Within r2SCAN's bands fitted to HSE06's (with spin-orbit coupling), cubic K₃AsSe₃ [P2₁3, cubic] is found to have an electronic band gap used (HSE06 hybrid functional, spin-orbit effects included) of 2.92 eV.
orthorhombic GaMg₂SbN₄ [Pmn2₁, orthorhombic] was studied in r2SCAN, where its hydrostatic piezoelectric charge coefficient equals 0.7 pC/N, its minimum principal strain per unit electric field along the polar axis equals -4.1 pC/N, its maximum shear-mode piezoelectric charge coefficient equals 9.4 pC/N and its max. thickness-shear k² equals 8.0 %.
Within Boltzmann equation in r2SCAN+U, triclinic MoVCrO₇ [P-1, triclinic] (remark: without scattering by spins) is found to have a κ_L,max/κ_L,min at 300 K from the r²SCAN+U phonon BTE of 1.46, a minimum over directions of the lattice thermal conductivity κ_l at 300 K from Boltzmann transport using r2SCAN with a Hubbard U correction of 2.13 W/(m K), an orientation-averaged phonon thermal conductivity at T = 300 K from r²SCAN+U Boltzmann transport calculations of 2.50 W/(m K) and an average κ_lat (r2SCAN+U, 300 K, grain size 50 nm) of 2.0 W/(m K).
BaLa2ZnS5 [I4/mcm] was studied in HSE06, where its calculated VBM–CBM gap equals 2.30 eV.
Within r2SCAN+U, monoclinic MnCa₃O₄ [C2/m, monoclinic] is found to have a shear modulus G of 74 GPa and a Young's modulus of 186 GPa.
kesterite SnMgCu₂Se₄ was studied in r2SCAN+rVV10, where its bulk modulus B_0 equals 62 GPa.
tetragonal Ti₂SiAsTe₂ [P-4m2, tetragonal] was studied in r2SCAN+rVV10, where its cell volume per atom equals 21.0 Å^3/atom.
orthorhombic Al₂ZnNi₅ [Pbam, orthorhombic] was studied in r2SCAN+rVV10, with independent particles, where its imaginary part of the film's refractive index at 193 nm equals 1.90, its film refractive index at 193 nm equals 1.71 and its film thickness required to reach an optical density of 3 at 193 nm equals 57 nm.